a-InGaZnO₄ cooled at a rate of 3 × 10¹² K/s, O atom (bonded to 1 In, 1 Ga and 2 Zn; 2.87 Å from the defect) at an O vacancy holding two H (charge +2; as one H on metal and a hydroxyl; the missing O was bonded to 3 Ga; nearest metals Ga at 1.6 Å, Ga at 2.1 Å, Ga at 2.7 Å, Ga at 2.9 Å and In at 3.4 Å); r2SCAN (remark: such values missed their lab check; a learned potential made the glass; includes a lasting rearrangement of the glass); NQCC C_Q for ¹⁷O -2.99 MHz; EFG tensor asymmetry 0.46